Simulation summary

| Compound | Symmetry | Method | Result |
|---|---|---|---|
| CsK2AlAs2 | No. 72 | r2SCAN+rVV10 | atomic volume 33.3 Å³ per atom |
| FePaV2O8 | No. 8 | r2SCAN+U shifted to the HSE06 gap | long-wavelength limit of the optical refractive index n∞ 2.16; high-frequency dielectric constant 4.64; n(589 nm) 2.29; birefringence in the long-wavelength limit 0.202; birefringence Δn at 589 nm 0.211; direct absorption edge (α = 1 μm⁻¹) 2.01 eV |
| kolbeckite (ScPO4·2H2O) | - | HSE06 | calculated band-gap energy 7.11 eV |
| Sr5Sb4 | No. 64 | r2SCAN+rVV10 | c-axis hole mass mh,c 0.37 m₀; hole effective mass along [010] 0.64 m₀; hole effective mass along the a axis 6.0 m₀ |
| Pt2ZnAl2 | No. 127 | r2SCAN | product of resistivity and electron mean free path along the least favourable axis 15.7 ×10⁻¹⁶ Ω m² |
| Be4B | P4/nmm | r2SCAN | first-neighbor distance r(Be–B) 1.93 Å; Be–Be nearest-neighbor distance 2.08 Å |
| Mg2PdAu | No. 123 | r2SCAN | bulk modulus K 98 GPa |
| Ti4SiN2S | No. 187 | r2SCAN | titanium 3d density of states at the Fermi energy per eV per titanium atom 0.96; silicon 3p density of states at the Fermi energy per eV per silicon atom 0.26; nitrogen 2p density of states at the Fermi energy per eV per nitrogen atom 0.062; sulfur 3p density of states at the Fermi energy per eV per sulfur atom 0.071 |
| Y4AuPSe2 | No. 10 | r2SCAN | calculated band-gap energy 0.00 eV |
| Rb3La2PuO6 | C2/m | r2SCAN | energy above the convex hull 5 meV/atom; cohesive energy Ec 5.31 eV atom⁻¹; density 6.26 g/cm³; formation energy with SOC -2.771 eV atom⁻¹ |
| Tl3La2NpTe6 | No. 12 | r2SCAN+rVV10 shifted to the HSE06 gap | long-wavelength limit of the optical refractive index n∞ 3.03; high-frequency dielectric constant 9.17; n(589 nm) 3.53; birefringence in the long-wavelength limit 0.074; birefringence Δn at 589 nm 0.018; direct absorption edge (α = 1 μm⁻¹) 1.74 eV |
| CsAlP2SeS6 | No. 5 | HSE06 | calculated band-gap energy 3.54 eV |